Computed values

According to r2SCAN, O_i near the o-Hf₀.₅Zr₀.₅O₂(100)/a-SiO₂ interface (1.2 Å into the amorphous SiO2 from interface 1, bonded to 1 O + 1 Si at charge +2, bonded to 1 Hf + 1 Si at charge -2) (remark: one site in one model; a metastable level in HSE06; not converged with the cell's size; the same calculation in HSE06 missed its lab check) has a Fermi energy, from the orthorhombic Hf₀.₅Zr₀.₅O₂ VBM, at which charge states -1 and -2 are equally stable of 1.28 eV. At the HISS level, a missing oxygen atom with 2 added hydrogen atoms near the interface of o-Hf₀.₅Zr₀.₅O₂(100) on a-Al₂O₃ (0.0 Å into the amorphous Al2O3 from interface 1) (remark: one site in one model; the passivant doesn't stay bonded at the defect; a nearby site is lower; a lower state of another sort isn't counted; its depth differs with its charge; the same calculation in HSE06 missed its lab check) shows a Fermi energy, from the orthorhombic Hf₀.₅Zr₀.₅O₂ VBM, at which charge states +4 and +2 are equally stable of 3.47 eV.